| crystal | space group | system | method | remark | average electron effective mass [m₀] |
|---|---|---|---|---|---|
| PNb2VO10 | Pm | - | r²SCAN | doubtful | 4.43 |
| PbSi5N8 | F-43m | - | PBEsol | - | 0.22 |
| Al4GaN5 | R-3m | - | LDA | - | 0.45 |
| ZnHgS2 | P6_3mc | +2.25% uniaxial strain along [1-100], other dimensions held | PBE+D3(BJ) | - | 0.08 |
| rutile GeO2 | P42/mnm | +0.8% uniaxial strain along [100] | PBE | - | 0.21 |
| B3NP2 | Imm2 | +2% biaxial strain in the (100) plane | GLLB-SC | - | 0.37 |
| HfZrGe2O8 | P2 | on the lattice of HfZrTi2O8 | LDA | - | 0.59 |
| calcite-type GaBO3 | - | - | GLLB-SC | - | 0.53 |
| Zn2Cd2Se3Te | P3m1 | - | PBEsol | - | 0.07 |
| Ge2N2O | Imm2 | -1.5% uniaxial strain along [010] | GLLB-SC | - | 0.35 |
| Ba3B2N4 | P2_12_12_1 | +2.4% biaxial strain in the (001) plane | PBE | doubtful: the result may have an error that comes from the set-up or the analysis | 0.71 |
| Cd2CaP2 | P-3m1 | at 3 GPa | PBE+D3 | - | 0.15 |